Compound  Space group  System  Theory  Remark  Surface energy [J/m²]
TiPd2Sn  I4/mmm  (100)-oriented surface, thickness t = 6.4 Å  PET-OMat-S (machine-learned potential)  -  1.3
InBiTe2  R3m  (11-20) surface, 13.1 Å film  SevenNet-0 (machine-learned potential)  -  0.2
calcium molybdenum oxide  I4_1/amd  (110)-oriented surface, thickness t = 5.2 Å  hybrid DFT (HSE06)  -  0.5
LaIrAl  P-62m  (10-10)-oriented surface, thickness t = 6.1 Å  DFT (PBEsol)  -  1.3
HfZrN  P3m1  (11-20)-oriented surface, thickness t = 14.5 Å  DFT (PBEsol)  -  2.2
Y3Sc2  R-3m  (11-20)-oriented surface, thickness t = 5.1 Å  PET-OMat-S (machine-learned potential)  -  1.0
Ti2MoAu  P4/mmm  (110)-oriented surface, thickness t = 6.8 Å  hybrid DFT (HSE06)  doubtful: it includes the strain energy of another functional's geometry  2.1
Hf5N4  I4/m  (001) surface, 9.1 Å film  DFT (r2SCAN)  -  1.7